Crystal & Symmetry & System & Functional & Volume per atom [Å³/atom] \\
\hline
Fe$_{3}$Co$_{2}$ & C2/m, no. 12 & - & EAM (force field) & 11.4 \\
V$_{2}$RuCoSi$_{2}$ & R$\bar{3}$m, no. 166 & -0.5% biaxial strain parallel to (0001) & DFT-PBEsol & 14.2 \\
HfTi$_{2}$VO$_{8}$ & Imm2, no. 44 & - & DFT-r2SCAN & 10.8 \\
PdCuNiSn & F$\bar{4}$3m, no. 216 & - & SCAN & 14.2 \\
ordered W$_{0.5}$Mo$_{0.5}$Te$_{2}$ & Pm, no. 6 & - & rev-vdW-DF2 & 26.8 \\
Ca2Si2AsP2Br3 & Cm & - & DFT-PBE & 27.5 \\
Li$_{2}$NbOsO$_{6}$ & R$\bar{3}$, no. 148 & - & DFT-PBEsol & 10.4 \\
Na2TiMoO6 & #123 & - & DFT-r2SCAN & 11.5 \\